Simulation summary

With HSE06-D3(BJ)//r2SCAN+rVV10, we obtain for the reaction Ga(OCH3)* + 2 F* → Ga vacancy + GaF2(OCH3)(g) at a top Ga atom (originally bonded to 5 F) on GaF3(01-12) at its fivefold site (2.01 nm² cell) (remark: not checked against measurements) a desorption energy (E_des) of the etch product of 4.67 eV. With HSE06 on r2SCAN+rVV10 geometries, we obtain for a free-standing (011) film of 4 cation layers cut from polar orthorhombic (Pca21) HfO2 (polar axis c, with 3 H2O taken up on each face and 1 × (H⁺ taken off on the positive face and H⁺ added on the negative face) per 37 Å² cell) (remark: not checked against measurements; some molecules are loosely bound and turn easily; sensitive to the arrangement of H; the k-mesh can miss a band edge) an electron affinity of the P+ face measured from the bulk EC of 1.22 eV and an electron affinity of the P− face measured from the bulk EC of 1.31 eV. Calculations on a Hf atom (in C7H13HfN2; bonded to 2 N and 5 C, and to O of the surface) of the adsorbed product of the step O-Hf(C5H5)(NMe2)2* + NH3 → O-Hf(C5H5)(NH2)(NMe2)* + HNMe2 (earlier: HfCp(NMe2)3 binds at O-H and loses NMe2 as HNMe2) on SiO2(101) (α-cristobalite, single SiOH: 4.9 nm⁻²) (surface coverage 0.61 nm⁻²) with r2SCAN on r2SCAN+rVV10 geometries (remark: the product may have lower forms) yield a Q_Bader of Hf (ground state) of 2.37 e, a Bader charge of Hf with the core hole (hole charge included) of 2.38 e and an adsorbate Bader electron gain in the core-hole state (overstates charge transfer) of 0.22. With DFT-LDA, we obtain for perovskite SrTiO3 with 1 Ti replaced by Hf in a supercell of 4 formula units ((110) film biaxially strained by 0%, space group P1, axes apc ≤ bpc, single-domain state at 0 K, mechanically clamped) (remark: the same calculation in r2SCAN+rVV10 missed its lab check; a very soft mode makes the permittivity uncertain normal to the film; for one orientation of the dopants; the cell is polar, so this may be a frozen ferroelectric's response; omits the quantum motion that keeps real SrTiO3 non-polar) a Tr(ε_static)/3 of 129, a total (electronic + ionic) out-of-plane dielectric constant of 162, an a-axis static dielectric constant of 164, a total (electronic + ionic) dielectric constant along b of 152 and a static permittivity parallel to the c axis of 71.7. Calculations on the etch step (*Si)SiF3 + HCl(g) → *SiH + SiClF3(g) (HCl breaking the last Si-Si back bond; once the site has reacted with 2 F2) on F-Si(100) surface (2×1, 1 F on each dimer atom) (computational cell spanning 1.18 nm² in the surface plane) with HSE06-D3(BJ)//r2SCAN+rVV10 (remark: its k-points omit Γ, so the gap may be too wide; may include the relief of strain in an etched pit) yield a calculated Eg (thin slab with surface states, after the step, any gaseous product desorbed) of 2.09 eV, a highest occupied energy level of the slab relative to vacuum after the reaction step and removal of any gaseous product of -7.17 eV and an E_LUMO of the reacted slab (E_vac = 0, any gas product removed) of -5.08 eV. With r²SCAN, we obtain for N_C–B_Si in 4H-SiC in P6_3mc, hexagonal (4H phase, q = 0, Si and C lattice sites with 4 Si–C distances of 1.89–1.90 Å and 4 C–Si distances of 1.88–1.90 Å, respectively) (remark: such values missed their lab check) an initial-state C 1s core-level binding-energy shift relative to the perfect crystal, averaged over 3 atoms 2.2 Å from the defect center of 0.07 eV, an initial-state C 1s core-level binding-energy shift relative to the perfect crystal, averaged over 4 atoms 3.2 Å from the defect center of 0.08 eV and an initial-state C 1s core-level binding-energy shift relative to the perfect crystal, averaged over 3 atoms 4.0 Å from the defect center of -0.02 eV. Calculations on monoclinic P21/c Hf0.5Zr0.5O2 co-doped with In (3.12%) and Ta (3.12%) on the cation sublattice (σ = 0, single SQS configuration, Hf15Zr15InTaO64) with r²SCAN yield a mean static relative permittivity at constant strain of 19.0, a minimum principal value of the static relative permittivity tensor at fixed strain of 15.7, an intermediate principal clamped static permittivity ε^S of 19.8 and a greatest principal value of the static relative permittivity tensor at zero strain change of 21.6. With rev-vdW-DF2, we obtain for an adlayer of CH3 on Al-terminated γ-TiAl(110) (1.37 nm² cell) a Φ at 0.7 adsorbates per nm² of 4.44 eV and an average Bader charge per adsorbate at a coverage of 0.7 nm⁻² of -0.73 e. Calculations on an O atom (bonded to 1 Ga and 2 Zn; 2.67 Å from the defect) at an O vacancy (charge 0; the missing O was bonded to 1 In and 3 Zn; nearest metals Zn at 1.8 Å, In at 1.9 Å, Zn at 2.3 Å and Zn at 2.7 Å) in low-density a-InGaZnO4 model with ρ = 5.24 g·cm⁻³ with r²SCAN (remark: not checked against measurements; a learned potential made the glass; with the core hole its sign may differ) yield an O 1s binding energy shift in the initial-state approximation, relative to the O mean in the pristine film of 0.26 eV and a change in the atom's initial-state O 1s binding energy on introducing the defect of 0.42 eV. With r2SCAN+rVV10, we obtain for a free-standing (001) film of 6 cation layers cut from non-polar orthorhombic (Pbcn) ZrO2 (indexed on a 5.0 × 5.6 × 5.2 Å cell, with 2 H2O taken up on each face per 28 Å² cell) (remark: not checked against measurements) a parent-crystal ΔE vs. bulk monoclinic (P21/c) of 142.5 meV per cation. With transition-state theory on rev-vdW-DF2//r2SCAN+rVV10, we obtain for the reaction C2H5O* + H2O → EtOH + OH* at a full inhibitor layer of ethanol (bound by EtOH → C2H5O* + ½ H2; 4.7 per nm²) on bare copper(111) (1.48 nm² surface unit cell, gas-phase pressure of 10 Pa) (remark: r2SCAN+rVV10 missed its lab check on layers' densities and losses; includes a rearrangement of the surface) an activation energy of the reaction from the adsorbed state, from the local Arrhenius slope at 250 °C of 0.27 eV and a log10 of the forward rate constant from the adsorbed state (s⁻¹) at 250 °C of 11.0. With r2SCAN+rVV10, we obtain for Pca2₁ ZrO2 with 6.25% Ti on the cation sites ((111) film, equibiaxial strain -1%, one SQS realization, cell contents Zr30Ti2O64) a density of 6.031 g/cm³ and an effective IR-active phonon frequency of 306 1/cm. Calculations on oxygen vacancy near the a-HfO2/a-SiO2 interface (0.3 Å into the amorphous HfO2 from interface 1, total charge 0, reaction: the O vacancy + H2 → 2 H on its cations) with HSE (remark: one path at one site in one model; the H2 is bound to the site; the reactants have a lower arrangement; not checked against measurements) yield an energy of the initial state with respect to the neutral site plus free H2 of 0.64 eV. Calculations on an isolated pair of neutral Br and Y atoms (lowest electronic state found, relative to the separate atoms) with scalar-relativistic Hartree-Fock (remark: not checked against measurements) yield a pair potential V(r) at r = 1.3 Å of 60.14 eV, a pair potential V(r) at r = 1.4 Å of 41.98 eV, a pair potential V(r) at r = 1.5 Å of 28.14 eV, a pair potential V(r) at r = 1.6 Å of 18.38 eV, a pair potential V(r) at r = 1.8 Å of 6.529 eV and a pair potential V(r) at r = 2 Å of 0.576 eV. With r2SCAN+rVV10, we obtain for the reaction In(CH3)3(g) + H* → In(CH3)2* + CH4(g) (exchange with a surface group; the molecule's C atom bonds to the surface group's H atom, and the rest of the molecule stays on the surface) at a surface N atom on hydrogen-terminated GaN(000-1) surface (3/4 ML H, 1.05 nm² supercell) a R(C-H) in the transition-state geometry, new bond of 1.31 angstrom, a TS bond length of the In–C bond that is cleaved of 2.55 angstrom, a TS bond length of the N–H bond that is cleaved of 1.46 angstrom and a lower bound on the imaginary frequency of the transition state of 1156 1/cm. With optB88-vdW//rev-vdW-DF2, we obtain for the elementary step RuO(C6H6)* + * → RuO* + C6H6* on Ru(0001) (remark: the same calculation in rev-vdW-DF2 missed its lab check) an energy barrier for the surface reaction from the adsorbed initial state of 0.26 eV. With binary-encounter-Bethe (BEB) theory on Hartree-Fock orbitals with an ωB97M-V threshold, we obtain for gaseous Ru(PMe3) (name: (trimethylphosphine)ruthenium) (remark: not checked against measurements; Hartree-Fock's electronic state may differ from DFT's) a total ionisation cross section σ_ion for 8 eV electrons of 1.07 Å², a total ionisation cross section σ_ion for 10 eV electrons of 2.02 Å², a total ionisation cross section σ_ion for 12 eV electrons of 3.02 Å², a total ionisation cross section σ_ion for 15 eV electrons of 4.78 Å², a total ionisation cross section σ_ion for 20 eV electrons of 8.40 Å² and a total ionisation cross section σ_ion for 30 eV electrons of 13.5 Å². Calculations on a C atom (bonded to 3 H and C) of gaseous trimethoxy(propyl)silane (Si(nPr)(OMe)3) (isolated molecule) with HSE06 ΔSCF on r2SCAN+rVV10 geometries yield a C 1s XPS binding energy on the vacuum scale with single-line experimental calibration of 290.44 eV and a C 1s CLS relative to C coordinated to 4 H in an isolated CH4 molecule of -0.40 eV. Calculations on aluminum replacing one molybdenum atom 4.6 Å below the tetragonal MoSi2(110) surface terminated by molybdenum and silicon with RPBE on rescaled rev-vdW-DF2 geometries (remark: the same calculation in rev-vdW-DF2 missed its lab check on pure metals) yield an E_sub (Al replacing Mo, solid Al and Mo as references) of 3.17 eV. With r²SCAN, we obtain for zinc-blende SiC (3C, F-43m) containing 4.5×10²⁰ P atoms/cm³ in place of 0.926% of the C atoms (non-SOC calculation, ordered array of neutral impurities, host at its undoped r2SCAN lattice constants) (remark: the same calculation in HSE06 missed its lab check) a calculated energy gap change of the dopant-free host with an equal number of excess electrons in a homogeneous neutralizing background of -0.004 eV, an optical effective mass of the undoped host with the same number of electrons added in a jellium background of 0.326 mₑ and a bare free-carrier plasmon energy of the impurity-free host with the same number of added electrons in jellium of 1.38 eV. With r²SCAN, we obtain for LaRh3B2 in P6/mmm, hexagonal (relaxed using the r2SCAN functional) a ρ₀λ product along a (constant mean free path approximation) of 21.7 ×10⁻¹⁶ Ω m², a ρλ along the c axis at constant λ of 5.34 ×10⁻¹⁶ Ω m² and a ρλ product (constant mean free path, from the direction-averaged conductivity) of 10.7 ×10⁻¹⁶ Ω m². With a mean-field microkinetic model on optB88-vdW//rev-vdW-DF2 (worse than guessing on published processes), we obtain for thermal ALD of CoAl on Al/Co-terminated CoAl(110) using Co(CO)3(NO), Al(CH3)2Cl and H2 in sequence (doses: 10 Pa for 2 s then 100 Pa for 10 s then 100 Pa for 10 s, with 5 s purges) (remark: this model missed its lab check; growth from the precursor alone may be false; the model has no sink for the precursor's carbon, so any that stays limits growth; saturation is unsure, as dense layers rebuild the surface; no growth of CoAl, with solid AlN favoured; that may be false, as this functional puts deposition too far uphill) a net Al atom uptake per ALD cycle at 200 °C of 0.044 atoms/nm² and a net Co atom uptake per ALD cycle at 200 °C of 0.044 atoms/nm². Calculations on the gas-phase dissociation AsH2(SiMe3)⁺ → AsH2 + SiMe3⁺ with ωB97M-V//ωB97X-D3(BJ) (remark: not checked against measurements) yield a dissociation energy D_0 of 0.92 eV. With optB88-vdW//rev-vdW-DF2, we obtain for the reaction SiH2CH3* → SiHCH3* + H* on Si-terminated PtSi(011) (axes b < a < c) (remark: not checked against measurements) a reaction energy for separately adsorbed reactants and products of -0.16 eV. With r²SCAN, we obtain for Ta on W's site in amorphous W4N (mean over sites) (remark: not checked against measurements; a learned potential made the glass; sites were chosen for an easy hop of the host's atom) a vacancy-mediated migration barrier into an adjacent W vacancy of 0.64 eV. With ωB97M-V//r2SCAN+rVV10, we obtain for GaEt3 adsorbed on bare α-Al2O3(0001) (coverage 0.73 per nm², reacted: split into GaC4H10 (on Al and O) and C2H5 (on Al), 1 Ga-C bond opened) (remark: not checked against measurements; other products may be lower) an energy of reactive adsorption from the gas phase, negative for exothermic adsorption of -2.78 eV. Calculations on the polar dissociation of an isolated Fe(CO)4 molecule to Fe(CO)3⁻ and CO⁺ by electron impact with PBE0-D3(BJ)//ωB97X-D3(BJ) (remark: not checked against measurements; a ground state's spin is unsure) yield a 0 K thermochemical limit for the reaction of 13.84 eV. With LAK on r2SCAN geometries, we obtain for a Ga atom (bonded to 5 O; 3.17 Å from the defect) at interstitial H (charge +1; as a hydroxyl; nearest metals Ga at 2.4 Å, Ga at 2.4 Å, Ga at 2.7 Å, Ga at 2.8 Å and Ga at 3.2 Å) in amorphous In-Ga-Zn oxide (In:Ga:Zn = 1:2:1) (remark: such values missed their lab check; a learned potential made the glass; includes a lasting rearrangement of the glass) a ⁷¹Ga quadrupole coupling constant (C_Q) of -14.7 MHz. Calculations on an isolated pair of neutral Ag and In atoms (lowest electronic state found, relative to the separate atoms) with scalar-relativistic PBE0 (remark: not checked against measurements) yield a pair potential V(r) at r = 1.4 Å of 47.01 eV, a pair potential V(r) at r = 1.5 Å of 30.12 eV, a pair potential V(r) at r = 1.6 Å of 19.08 eV, a pair potential V(r) at r = 1.8 Å of 6.942 eV, a pair potential V(r) at r = 2 Å of 1.713 eV and a pair potential V(r) at r = 2.2 Å of -0.527 eV. With DD-RSH-CAM, we obtain for interstitial Mo in cubic Y2O3 in Ia-3 (remark: a lower state may be missing; less sure for a partly filled d or f shell; the host's gap may be too wide; this method missed its lab check) a (2+/+) CTL above the VBM of 4.41 eV, a (2+/+) CTL below the CBM of 2.67 eV, a (+/0) CTL above the VBM of 5.46 eV and a (+/0) CTL below the CBM of 1.62 eV. Calculations on Ca3Ni4Ga4 in I-43m, cubic (relaxed using the r2SCAN functional) with r²SCAN yield a Sharvin conductance per unit area through the (001) plane of 0.303 ×10¹⁵ S/m², a Sharvin conductance per unit area through the (110) plane of 0.326 ×10¹⁵ S/m² and a Sharvin conductance per unit area through the (111) plane of 0.340 ×10¹⁵ S/m². With r2SCAN+rVV10, we obtain for an F atom (bonded to Ti of the surface; one of 2 alike) of reacted F2 (split into 2 × F (on Ti)) on bare TiSi2 (001) substrate (C54 phase) (surface coverage 0.64 nm⁻²) (remark: the thin slab distorts; the surface is metastable, as it has a lower form; other products may be lower) a d(F–Ti_surf) of 1.80 angstrom and a perpendicular height above the outermost heavy atom of the adsorbate-free substrate of 1.9 angstrom.